{"formula": "tetragonal Ba2S2Se2Zr (001)", "sg": "I4/mmm, tetragonal", "xc": "r2SCAN+rVV10", "surface energy [J/m²]": 0.43}
{"formula": "orthorhombic Au2BaIn2 (113)", "sg": "Pnma, orthorhombic", "xc": "r2SCAN", "work function [eV]": 3.44}
{"formula": "BaPdGe", "sg": "P213", "case": "(111) surface", "xc": "PET-MAD", "adsorption energy of whole H2 by a learned potential, which relaxed the structures [eV]": -0.13}
{"formula": "Ni6SnSi", "sg": "P4/mmm", "xc": "r2SCAN", "remark": "the magnetic order is undecided", "largest atomic moment [μB]": 0.13, "magnetisation [T]": 0.04, "size of the spin polarisation at Fermi level [%]": 56, "lead of parallel spins over the best other order [meV per magnetic atom]": 3}
{"formula": "tetragonal BaCa2Zn", "sg": "P4mm, tetragonal", "xc": "r2SCAN", "magnetic moment [μB per atom]": 0.00}
{"formula": "tetragonal Cd4SSe2Te", "sg": "I-42m, tetragonal", "case": "vanadium at the cadmium position", "xc": "the study of a defect in HSE06 (with r2SCAN+rVV10's lattice and size correction)", "defect's donor level by HSE06, below the conduction-band bottom [eV]": 0.45, "defect's deepest level by HSE06, from the nearer band edge [eV]": 0.45}
{"formula": "hexagonal NiTe2Zr6", "sg": "P-62m, hexagonal", "xc": "r2SCAN", "formation energy [eV per atom]": -0.66}
{"formula": "orthorhombic CaGa2Te4", "sg": "Cccm, orthorhombic", "xc": "r2SCAN", "calculated band gap [eV]": 0.63}
{"formula": "cubic RhSnTi", "sg": "F-43m, cubic", "case": "neutral V_Ti defect", "xc": "r2SCAN", "change of the net moment by a vacancy [μB]": -2.31}
{"formula": "tetragonal cesium tetraperoxotantalate(V) (Cs3Ta(O2)4)", "sg": "I-42m, tetragonal", "xc": "r2SCAN+rVV10", "density [g/cm³]": 5.31, "energy above competing phases [meV/atom]": 93, "cohesive energy [eV/atom]": 4.42}
{"formula": "Pb2Ti3O8", "sg": "C2/m", "case": "temperature: 300, carriers: electrons, doping: 19", "xc": "r2SCAN", "mobility of electrons at 300 K by AMSET along the second-best axis [cm²/(V s)]": 14, "share of polar phonons in the pure crystal's scattering of electrons at 300 K [%]": 99, "rate at which polar phonons scatter electrons in the pure crystal at 300 K [per ps]": 90.5, "mobility with 10¹⁹ electrons per cm³ at 300 K by AMSET [cm²/(V s)]": 16, "conductivity with 10¹⁹ electrons per cm³ at 300 K by AMSET [S/cm]": 25, "peak power factor with electrons at 300 K by AMSET along the best axis [μW/(cm K²)]": 7.8}
{"formula": "tetragonal AlAu4Cu3 (101)", "sg": "I4/mmm, tetragonal", "xc": "r2SCAN", "work function [eV]": 4.80}
{"formula": "triclinic BaGeMg3N4", "sg": "P-1, triclinic", "xc": "HSE06", "magnetic moment [μB per atom]": 0.00}
{"formula": "Ti2GaGe3", "sg": "Amm2", "xc": "RPBE", "remark": "−0.06 eV on another face", "adsorption energy of H by RPBE [eV]": 0.34}
{"formula": "tetragonal As2GeNi7", "sg": "I4/mmm, tetragonal", "xc": "r2SCAN", "bulk modulus [GPa]": 184}
{"formula": "alpha-PtO2", "sg": "P-3m1", "xc": "HSE06", "calculated least direct gap [eV]": 3.51}